According to r2SCAN+rVV10, the etch step (*O)SiF3 + HF(g) + NH3(g) → *OH + NH3(g) + SiF4(g) (HF breaking the last Si-O back bond, with NH3 as the proton's relay; once the site has reacted with 2 HF) on amorphous SiO2 surface with 4.1 OH nm⁻² (initial bond lengths at one Si site: Si–F 1.57, 1.57, 1.57 Å, Si–O 1.59 Å, cell area 1.45 nm²) (remark: one patch of a glass that a learned potential made; one site of one small amorphous model; the surface is metastable, as it has a lower form) has a length of the newly formed O-H bond in the product of 0.96 Å.